- tetragonal In4AgNi [P4/mmm], at 6 GPa: r²SCAN mean density of states in a window of roughly ±0.2 eV centred on E_F 0.333 states/eV per atom
- InGa6N7 [R3m]: PBEsol (remark: doubtful) average ε_∞ 6.654, mean κ_lat (T = 300 K) 84.55 W/m·K, phonon thermal conductivity κ_ph in the plane normal to c at 300 K 102.4 W/m·K, c-axis lattice thermal conductivity at 300 K 48.88 W/m·K, average lattice thermal conductivity of the isotopically pure crystal at 300 K 99.95 W/m·K, polarization-averaged long-wavelength refractive index 2.579
- rhombohedral Mg2KBO3Br2 [R32]: SevenNet-0 (machine-learned potential) Hill-averaged shear modulus G_H 10.66 GPa, VRH-averaged elastic modulus E 27.65 GPa, single-crystal elastic constant C11 70.15 GPa, single-crystal elastic constant C12 24.10 GPa, single-crystal elastic constant C13 12.07 GPa, single-crystal elastic constant C33 17.87 GPa
- CsKH2I4 [I422]: LDA bulk elastic modulus 14 GPa
- trigonal MgRaPH [P3m1], -0.5% biaxial strain parallel to (0001): PBEsol cell volume per atom 21.8 Å³/atom
- tetragonal Zn2AgTa [P4mm], with the lattice vectors of TaCuZn2: vdW-DF2 mean density of states in a window of roughly ±0.2 eV centred on E_F 0.337 states/eV per atom, average band velocity magnitude at E_F 6.642 10⁵ m/s
- cubic InN (indium(III) nitride) [F-43m]: HSE12s calculated VBM–CBM gap 0.70 eV; vs measured: band gap 0.61 eV (zincblende, direct)
- hexagonal InNi3, -2.4% strain along the [1-100] axis, no transverse cell relaxation: HISS (remark: doubtful) elastic strain energy -6.476 meV atom⁻¹, σ (uniaxial, tension positive) -2.905 GPa